A C atom (bonded to 3 H and N; one of 2 alike) of intact adsorbed 1,3-dimethylimidazol-2-ylidene on amorphous SiO2 bearing 4.1 OH groups per square nanometer (adsorbed at a surface density of 0.69 × 10¹⁴ per cm²) was studied in r2SCAN on r2SCAN+rVV10 geometries (remark: one small patch, and a learned potential made the glass; the surface is metastable, as it has a lower form; at best metastable, as a reacted form is lower), where its ground-state partial charge on C from Bader analysis equals 0.35 e, its final-state partial charge on C from Bader analysis, including the charge of the core hole equals -0.75 e, its number of electrons gained by the adsorbate on core-hole formation from Bader analysis, which overestimates the charge transfer equals 0.08 and its range of initial-state C 1s core-level shifts among like atoms (max − min) equals 0.18 eV.